Relaxed structures from a DFT study of the Ga vacancy at the Ga core of the Lomer edge dislocation in GaP (F-43m)

They can include metastable forms and reference structures, such as a clean host or a free molecule. Learned potentials proposed many of the starting structures, and made any amorphous part.

The defect in the dipole's cell (Ga279P280, charge -1), relaxed in r2SCAN:
559
Lattice="19.1433 -19.3605 -1.9294 19.1434 19.3605 1.9258 0 0 15.4207" pbc="T T T"
Ga 19.167 -17.302 -0.004
P 17.379 -15.852 -0.006
P 21.185 -15.917 -0.003
Ga 19.661 -11.759 -0.008
Ga 23.491 -11.804 -0.002
Ga 15.913 -11.686 -0.007
Ga 12.145 -11.528 -0.009
P 25.485 -10.458 0.001
P 21.595 -10.378 -0.004
P 10.204 -10.274 -0.008
P 14.078 -10.28 -0.008
P 17.813 -10.332 -0.015
Ga 8.314 -6.407 -0.022
Ga 12.13 -6.432 -0.01
Ga 15.856 -6.297 -0.026
Ga 19.592 -6.218 -0.004
Ga 23.457 -6.201 -0.002
Ga 27.387 -6.141 0
Ga 31.313 -6.144 0
P 10.235 -5.15 -0.015
P 6.48 -5.013 -0.012
P 13.932 -4.999 -0.036
P 17.649 -4.838 -0.004
P 21.465 -4.824 -0.004
P 25.361 -4.774 -0.001
P 33.339 -4.775 -0.003
P 29.351 -4.698 -0.002
Ga 8.982 -1.166 0.025
Ga 5.319 -0.784 0.005
Ga 15.09 -0.784 0.009
Ga 1.467 -0.711 0.001
Ga 18.947 -0.71 0
Ga 22.838 -0.669 -0.002
Ga 35.861 -0.669 -0.005
Ga 26.769 -0.589 -0.005
Ga 31.925 -0.589 -0.004
Ga 11.391 -1.111 0.054
P 18.788 -18.647 1.925
Ga 17.601 -14.504 1.923
Ga 21.396 -14.549 1.925
P 23.405 -13.2 1.928
P 19.552 -13.123 1.922
P 15.84 -13.008 1.919
Ga 10.208 -8.98 1.915
Ga 14.072 -8.984 1.915
Ga 17.819 -8.994 1.913
Ga 21.604 -8.99 1.925
Ga 25.483 -9.026 1.929
Ga 29.35 -9.03 1.931
P 8.285 -7.7 1.907
P 12.144 -7.719 1.913
P 15.937 -7.62 1.903
P 19.687 -7.589 1.923
P 23.532 -7.607 1.926
P 27.41 -7.577 1.929
Ga 10.213 -3.88 1.919
Ga 6.575 -3.715 1.924
Ga 13.845 -3.715 1.911
Ga 17.472 -3.483 1.926
Ga 21.294 -3.449 1.925
Ga 25.239 -3.37 1.926
Ga 33.461 -3.37 1.925
Ga 29.349 -3.25 1.923
P 8.454 -2.431 1.932
P 11.967 -2.427 1.914
P 4.92 -2.127 1.929
P 15.497 -2.126 1.93
P 19.285 -2.061 1.927
P 23.149 -2.034 1.926
P 35.552 -2.035 1.923
P 27.159 -1.928 1.924
P 31.539 -1.93 1.924
Ga 7.859 1.847 1.938
Ga 3.885 2.019 1.93
Ga 16.528 2.021 1.935
Ga 20.392 2.064 1.928
Ga 24.149 2.122 1.923
Ga 34.547 2.118 1.922
Ga 27.695 2.549 1.923
Ga 30.998 2.548 1.92
P 10.205 2.998 1.942
P 5.992 3.338 1.933
P 14.423 3.342 1.946
P 18.372 3.444 1.932
P 22.177 3.518 1.925
P 25.752 3.759 1.921
P 32.943 3.755 1.919
P 29.347 4.099 1.92
Ga 8.266 7.429 1.936
Ga 12.146 7.427 1.938
Ga 16.062 7.55 1.934
Ga 19.894 7.6 1.925
Ga 23.656 7.695 1.917
Ga 27.409 7.834 1.919
P 10.206 8.883 1.934
P 14.071 8.899 1.935
P 17.958 8.979 1.929
P 21.742 9.031 1.921
P 25.493 9.108 1.908
Ga 19.966 13.142 1.927
Ga 23.7 13.057 1.918
Ga 16.101 13.159 1.929
P 18.092 14.535 1.926
P 21.911 14.522 1.924
Ga 12.55 1.864 1.961
Ga 19.662 -11.759 3.85
Ga 15.914 -11.686 3.844
Ga 12.145 -11.527 3.844
P 10.203 -10.275 3.838
P 14.08 -10.282 3.837
P 17.816 -10.333 3.844
Ga 8.302 -6.423 3.844
Ga 12.124 -6.434 3.839
Ga 15.874 -6.319 3.84
P 10.216 -5.17 3.834
P 13.954 -5.034 3.829
Ga 11.413 -1.171 3.819
P 30.465 1.275 3.848
Ga 25.651 5.075 3.849
Ga 33.043 5.073 3.847
Ga 29.347 5.342 3.847
P 23.722 6.373 3.849
P 27.413 6.554 3.845
P 31.281 6.553 3.844
Ga 25.499 10.392 3.841
P 23.622 11.741 3.847
Ga 19.17 -17.302 3.853
P 17.383 -15.852 3.853
P 21.189 -15.919 3.854
Ga 23.492 -11.803 3.856
P 25.486 -10.46 3.857
P 21.596 -10.377 3.856
Ga 19.597 -6.221 3.852
Ga 23.459 -6.201 3.854
Ga 27.388 -6.138 3.856
Ga 31.313 -6.139 3.857
P 6.47 -5.024 3.851
P 17.655 -4.843 3.851
P 21.469 -4.826 3.853
P 25.362 -4.773 3.855
P 33.339 -4.774 3.854
P 29.351 -4.691 3.856
Ga 8.995 -1.181 3.852
Ga 5.321 -0.788 3.857
Ga 15.098 -0.79 3.86
Ga 1.466 -0.711 3.856
Ga 18.952 -0.712 3.856
Ga 22.841 -0.668 3.855
Ga 35.86 -0.669 3.851
Ga 26.768 -0.591 3.852
Ga 31.926 -0.59 3.852
P 7.428 0.52 3.86
P 12.989 0.52 3.874
P 3.523 0.671 3.857
P 16.892 0.671 3.859
P 20.771 0.717 3.856
P 24.643 0.805 3.853
P 34.055 0.8 3.851
P 28.228 1.276 3.851
Ga 10.206 4.472 3.862
Ga 6.153 4.724 3.861
Ga 14.256 4.722 3.874
Ga 18.16 4.807 3.864
Ga 21.959 4.87 3.853
P 8.246 5.977 3.863
P 12.165 5.977 3.866
P 16.15 6.155 3.869
P 20.002 6.239 3.858
Ga 14.075 10.331 3.862
Ga 17.951 10.367 3.859
Ga 21.739 10.369 3.851
P 12.148 11.782 3.86
P 16.025 11.752 3.858
P 19.87 11.771 3.855
Ga 18.265 15.912 3.855
Ga 22.09 15.878 3.854
P 20.275 17.298 3.854
P 12.143 -7.749 5.744
P 11.989 -2.466 5.722
P 18.8 -18.65 5.782
Ga 17.601 -14.499 5.779
Ga 21.398 -14.55 5.781
P 23.408 -13.203 5.784
P 19.554 -13.123 5.779
P 15.838 -13.003 5.776
Ga 10.204 -8.992 5.765
Ga 14.077 -8.996 5.764
Ga 17.818 -8.996 5.775
Ga 21.598 -8.985 5.784
Ga 25.481 -9.026 5.783
Ga 29.349 -9.028 5.786
P 8.295 -7.695 5.782
P 15.936 -7.628 5.771
P 19.679 -7.584 5.784
P 23.528 -7.606 5.784
P 27.407 -7.577 5.784
Ga 10.22 -3.914 5.772
Ga 13.878 -3.752 5.772
Ga 6.587 -3.719 5.781
Ga 17.471 -3.488 5.781
Ga 21.289 -3.448 5.781
Ga 25.236 -3.369 5.783
Ga 33.464 -3.37 5.781
Ga 29.349 -3.25 5.786
P 8.474 -2.441 5.775
P 4.934 -2.126 5.785
P 15.499 -2.132 5.781
P 19.281 -2.062 5.783
P 23.146 -2.034 5.783
P 35.556 -2.034 5.78
P 27.158 -1.929 5.782
P 31.54 -1.93 5.781
Ga 7.867 1.841 5.782
Ga 12.532 1.848 5.787
Ga 3.891 2.017 5.784
Ga 16.517 2.002 5.794
Ga 20.384 2.059 5.786
Ga 24.143 2.123 5.78
Ga 34.55 2.12 5.778
Ga 27.693 2.549 5.779
Ga 30.998 2.548 5.775
P 10.206 2.996 5.792
P 5.998 3.333 5.788
P 14.408 3.322 5.807
P 18.359 3.435 5.793
P 22.169 3.516 5.783
P 25.749 3.759 5.779
P 32.943 3.756 5.776
P 29.346 4.099 5.775
Ga 8.268 7.426 5.788
Ga 12.145 7.425 5.792
Ga 16.059 7.546 5.8
Ga 19.895 7.605 5.787
Ga 23.654 7.695 5.779
Ga 27.407 7.834 5.771
P 10.207 8.882 5.79
P 14.07 8.897 5.792
P 17.955 8.977 5.792
P 21.743 9.035 5.785
P 25.49 9.106 5.776
Ga 19.964 13.142 5.783
Ga 23.692 13.051 5.78
Ga 16.099 13.159 5.785
P 18.09 14.535 5.784
P 21.907 14.521 5.782
Ga 11.337 -1.017 7.392
Ga 12.129 -6.456 7.649
Ga 19.175 -17.3 7.707
P 17.385 -15.852 7.706
P 21.194 -15.919 7.709
Ga 19.662 -11.759 7.707
Ga 23.491 -11.803 7.71
Ga 15.909 -11.681 7.703
Ga 12.146 -11.526 7.701
P 25.486 -10.46 7.711
P 21.595 -10.378 7.71
P 10.209 -10.268 7.701
P 14.076 -10.274 7.701
P 17.815 -10.334 7.705
Ga 8.346 -6.396 7.712
Ga 15.848 -6.311 7.702
Ga 19.575 -6.21 7.714
Ga 23.447 -6.198 7.712
Ga 27.384 -6.14 7.711
Ga 31.314 -6.142 7.711
P 10.261 -5.143 7.717
P 6.517 -5.001 7.724
P 13.93 -5.031 7.702
P 17.621 -4.834 7.715
P 21.449 -4.821 7.711
P 25.353 -4.772 7.712
P 33.344 -4.774 7.71
P 29.349 -4.7 7.709
Ga 8.963 -1.207 7.708
Ga 5.344 -0.782 7.71
Ga 15.079 -0.827 7.726
Ga 1.483 -0.71 7.711
Ga 18.924 -0.714 7.713
Ga 22.824 -0.668 7.711
Ga 35.87 -0.668 7.707
Ga 26.76 -0.588 7.708
Ga 31.931 -0.588 7.709
P 7.444 0.527 7.72
P 3.54 0.669 7.714
P 16.862 0.651 7.726
P 20.75 0.709 7.715
P 24.631 0.801 7.708
P 34.062 0.8 7.706
P 28.226 1.276 7.707
P 30.464 1.275 7.703
Ga 10.205 4.475 7.713
Ga 6.157 4.72 7.716
Ga 14.234 4.694 7.744
Ga 18.152 4.806 7.718
Ga 21.954 4.87 7.709
Ga 25.653 5.079 7.705
Ga 33.043 5.075 7.702
Ga 29.348 5.343 7.702
P 8.247 5.976 7.717
P 12.161 5.974 7.723
P 16.132 6.137 7.731
P 19.996 6.237 7.713
P 23.719 6.369 7.707
P 27.416 6.559 7.702
P 31.281 6.556 7.699
Ga 14.075 10.332 7.717
Ga 17.958 10.373 7.716
Ga 21.748 10.377 7.715
Ga 25.508 10.399 7.708
P 12.149 11.782 7.714
P 16.027 11.754 7.715
P 19.878 11.777 7.715
P 23.634 11.75 7.717
Ga 18.272 15.913 7.711
Ga 22.101 15.881 7.709
P 20.283 17.299 7.71
P 12.997 0.501 7.755
P 18.813 -18.651 9.633
Ga 17.6 -14.5 9.633
Ga 21.398 -14.55 9.635
P 23.406 -13.201 9.637
P 19.553 -13.125 9.634
P 15.837 -13.004 9.63
Ga 10.223 -8.976 9.627
Ga 14.061 -8.98 9.627
Ga 17.813 -8.993 9.633
Ga 21.598 -8.987 9.637
Ga 25.48 -9.026 9.639
Ga 29.349 -9.028 9.642
P 8.301 -7.696 9.63
P 12.145 -7.703 9.622
P 15.93 -7.623 9.629
P 19.678 -7.586 9.635
P 23.527 -7.607 9.637
P 27.407 -7.576 9.639
Ga 10.779 -3.775 9.58
Ga 6.806 -3.682 9.64
Ga 13.305 -3.694 9.568
Ga 17.27 -3.481 9.636
Ga 21.213 -3.445 9.636
Ga 25.206 -3.367 9.637
Ga 33.477 -3.367 9.636
Ga 29.344 -3.247 9.634
P 15.149 -2.2 9.639
P 5.081 -2.135 9.64
P 19.14 -2.08 9.636
P 23.09 -2.038 9.637
P 35.584 -2.036 9.634
P 27.134 -1.929 9.635
P 31.551 -1.929 9.635
Ga 7.884 1.853 9.644
Ga 3.899 2.02 9.64
Ga 16.501 2.006 9.647
Ga 20.375 2.062 9.638
Ga 24.139 2.124 9.634
Ga 34.552 2.122 9.633
Ga 27.693 2.55 9.634
Ga 30.998 2.548 9.63
P 10.191 3.004 9.649
P 6.005 3.331 9.646
P 18.348 3.434 9.644
P 22.164 3.515 9.635
P 25.748 3.758 9.632
P 32.943 3.756 9.63
P 29.346 4.1 9.63
Ga 8.268 7.427 9.644
Ga 12.141 7.427 9.649
Ga 16.06 7.552 9.647
Ga 19.894 7.603 9.639
Ga 23.655 7.693 9.635
Ga 27.414 7.837 9.631
P 10.205 8.884 9.644
P 14.068 8.899 9.645
P 17.957 8.98 9.642
P 21.743 9.03 9.637
P 25.492 9.102 9.633
Ga 19.982 13.15 9.642
Ga 23.727 13.072 9.648
Ga 16.107 13.162 9.642
P 18.105 14.539 9.64
P 21.934 14.53 9.641
P 8.817 -2.476 9.653
Ga 12.455 1.802 9.684
P 14.366 3.279 9.68
Ga 8.368 -6.368 11.529
Ga 15.822 -6.281 11.538
P 10.292 -5.098 11.499
P 6.517 -5.002 11.547
P 13.895 -4.984 11.498
Ga 19.173 -17.302 11.561
P 17.384 -15.853 11.56
P 21.193 -15.922 11.56
Ga 19.661 -11.76 11.562
Ga 23.491 -11.803 11.565
Ga 15.909 -11.681 11.557
Ga 12.146 -11.527 11.558
P 25.485 -10.46 11.566
P 21.595 -10.378 11.563
P 10.21 -10.268 11.554
P 14.075 -10.274 11.554
P 17.814 -10.334 11.559
Ga 12.131 -6.451 11.588
Ga 19.569 -6.21 11.556
Ga 23.444 -6.197 11.562
Ga 27.383 -6.138 11.566
Ga 31.313 -6.139 11.567
P 17.615 -4.829 11.556
P 21.445 -4.82 11.561
P 25.35 -4.772 11.564
P 33.345 -4.773 11.563
P 29.348 -4.693 11.566
P 11.522 -1.319 11.634
Ga 9.096 -1.209 11.617
Ga 5.39 -0.785 11.568
Ga 15.017 -0.82 11.562
Ga 1.501 -0.709 11.566
Ga 18.901 -0.716 11.561
Ga 22.815 -0.668 11.563
Ga 35.876 -0.668 11.56
Ga 26.754 -0.589 11.561
Ga 31.935 -0.59 11.56
P 7.539 0.515 11.575
P 16.821 0.646 11.561
P 3.575 0.664 11.565
P 20.733 0.706 11.561
P 24.623 0.802 11.56
P 34.067 0.8 11.56
P 28.226 1.273 11.56
P 30.464 1.272 11.557
Ga 10.201 4.478 11.585
Ga 6.155 4.724 11.571
Ga 14.245 4.713 11.581
Ga 18.153 4.807 11.568
Ga 21.955 4.868 11.563
Ga 25.653 5.077 11.559
Ga 33.043 5.074 11.557
Ga 29.349 5.342 11.557
P 8.245 5.979 11.573
P 12.161 5.977 11.577
P 16.14 6.149 11.571
P 19.998 6.236 11.565
P 23.72 6.367 11.561
P 27.417 6.556 11.557
P 31.282 6.555 11.555
Ga 14.075 10.333 11.572
Ga 17.958 10.373 11.568
Ga 21.747 10.372 11.563
Ga 25.513 10.398 11.56
P 23.634 11.742 11.562
P 12.148 11.783 11.57
P 16.028 11.754 11.568
P 19.879 11.775 11.565
Ga 18.309 15.917 11.566
Ga 22.19 15.888 11.565
P 20.349 17.295 11.565
P 12.837 0.435 11.657
Ga 13.817 -3.705 13.435
P 18.788 -18.647 13.489
Ga 21.398 -14.552 13.489
Ga 17.6 -14.501 13.488
P 23.407 -13.203 13.491
P 19.554 -13.126 13.488
P 15.837 -13.004 13.484
Ga 10.207 -8.988 13.486
Ga 14.074 -8.992 13.487
Ga 17.808 -8.984 13.479
Ga 21.596 -8.985 13.489
Ga 25.479 -9.026 13.492
Ga 29.349 -9.029 13.496
P 8.308 -7.677 13.459
P 12.144 -7.738 13.499
P 15.922 -7.61 13.467
P 19.676 -7.582 13.485
P 23.526 -7.605 13.49
P 27.407 -7.577 13.493
Ga 10.237 -3.897 13.466
Ga 6.597 -3.707 13.477
Ga 17.455 -3.481 13.49
Ga 21.28 -3.446 13.49
Ga 25.232 -3.369 13.492
Ga 33.465 -3.37 13.49
Ga 29.348 -3.249 13.493
P 8.496 -2.427 13.512
P 11.942 -2.34 13.522
P 4.945 -2.119 13.491
P 15.476 -2.125 13.497
P 19.267 -2.059 13.49
P 23.138 -2.034 13.49
P 35.56 -2.034 13.487
P 27.154 -1.929 13.488
P 31.542 -1.93 13.489
Ga 7.882 1.854 13.514
Ga 12.484 1.866 13.549
Ga 3.898 2.017 13.495
Ga 16.504 2.005 13.494
Ga 20.378 2.058 13.49
Ga 24.141 2.122 13.488
Ga 34.551 2.12 13.487
Ga 27.694 2.548 13.486
Ga 30.998 2.547 13.483
P 10.19 3.014 13.521
P 6.003 3.332 13.494
P 14.396 3.316 13.498
P 18.352 3.431 13.49
P 22.165 3.512 13.488
P 25.749 3.757 13.486
P 32.944 3.755 13.484
P 29.347 4.099 13.484
Ga 8.267 7.428 13.501
Ga 12.143 7.427 13.504
Ga 16.062 7.552 13.498
Ga 19.895 7.602 13.492
Ga 23.655 7.692 13.488
Ga 27.415 7.837 13.483
P 10.206 8.884 13.499
P 14.07 8.898 13.499
P 17.958 8.98 13.493
P 21.744 9.03 13.489
P 25.493 9.101 13.484
Ga 19.983 13.149 13.49
Ga 23.727 13.069 13.478
Ga 16.108 13.162 13.494
P 18.106 14.538 13.492
P 21.936 14.529 13.487
P 7.418 0.53 15.429
P 3.522 0.673 15.422
P 16.887 0.672 15.425
P 20.767 0.717 15.42
P 24.642 0.803 15.415
P 34.055 0.799 15.415
P 28.228 1.278 15.416
P 30.465 1.276 15.412
Ga 10.202 4.482 15.447
Ga 6.155 4.721 15.425
Ga 14.251 4.715 15.43
Ga 18.155 4.805 15.42
Ga 21.955 4.866 15.416
Ga 25.654 5.077 15.413
Ga 33.043 5.073 15.412
Ga 29.348 5.341 15.412
P 8.244 5.981 15.431
P 12.164 5.978 15.432
P 16.145 6.152 15.424
P 19.998 6.235 15.417
P 23.72 6.366 15.413
P 27.417 6.556 15.411
P 31.281 6.553 15.411
Ga 14.076 10.332 15.426
Ga 17.958 10.371 15.421
Ga 21.749 10.374 15.413
Ga 25.519 10.41 15.401
P 23.636 11.749 15.406
P 12.149 11.781 15.424
P 16.029 11.753 15.422
P 19.879 11.775 15.417
Ga 18.276 15.914 15.42
Ga 22.108 15.882 15.418
P 20.291 17.3 15.418
P 12.989 0.549 15.457
